GaTi₂C [#166], (112̄0) surface plane, 9.1 Å thick; HSE06 (remark: doubtful: it includes the strain energy of another functional's geometry); surface energy: 2.68 J m-2